DFT results

crystal & system & theory & remark & passivation reaction energy (negative if exothermic) exchanging atoms with N2 molecules (Fermi level at mid-gap of amorphous InGaZnO4) [eV] & passivation reaction energy (negative if exothermic) from NH3, releasing 3/2 H2 (Fermi level at mid-gap of amorphous InGaZnO4) [eV] \\
\hline
O vacancy with added N near the amorphous SiO₂/amorphous InGaZnO₄ interface (model 2) & 0.5 Å into the a-SiO₂ from interface 2 & DFT (r2SCAN) & one site in one model; includes a wider rearrangement of the stack; not checked against measurements & 1.56 & 2.55 \\